Calculated properties

At the r²SCAN molecular dynamics level, the recoil ejection of Hf from the surface of originally bare monoclinic HfO$_2$($\bar{1}$11) on which O has been replaced by 2 F at 3.1 per nm² (kick along the outward normal to the Hf atom, which has 4 Hf-O and 3 Hf-F bonds to the surface and lies 1.78 Å below the highest atom, 1.31 nm² cell at 0 K, one trajectory after a recoil of 23.71 eV, the departing fragment being the kicked atoms with any ligands that hung on them, less any that have broken away) shows an elevation gain of the departing fragment at 120.14 fs of 3.50 Å, an elevation gain of the departing fragment at 169.47 fs of 4.01 Å, an elevation gain of the departing fragment at 212.8 fs of 4.51 Å and an elevation gain of the departing fragment at 254.72 fs of 5.01 Å.